Computed values

- IrInP in F-43m: DFT (PBE) energy of formation 0.0 eV per atom
- orthorhombic MgScB₄ in Pmmm, #47: DFT (PBEsol) energy of formation -0.5 eV per atom
- C14 Laves phase TaCo₂, spins ferromagnetic: DFT (PBE) energy of formation -0.2 eV per atom
- orthorhombic NbMo₂WS₈ in Imm2, #44: optB88-vdW energy of formation -1.1 eV per atom
- rhombohedral Pb₅C₄Ge in R3m, #160: DFT-LDA energy of formation 1.3 eV per atom
- 51R-silicon carbide in R3m, #160: MACE-MPA-0 (machine-learned potential) energy of formation -0.3 eV per atom [experiment: SiC (phase not stated): formation enthalpy = -65.3 kJ/mol (298 K)]
- cubic perovskite PbSnO3 in Pm-3m: LAK energy of formation -1.7 eV per atom
- trigonal CrTiNbN₃ in P3̄m1, #164: WC (remark: doubtful: it includes the strain energy of another functional's geometry) energy of formation -1.4 eV per atom